O dangling bond (backed by one Ge) with added H near the interface of GeO2 on Ge(111), 5.3 Å into the amorphous GeO2 from interface 2 by HISS (remark: one site in one model; shallow levels aren't counted; a lower structure may be missing) => most stable charge state over the full Ge bandgap 0.00 e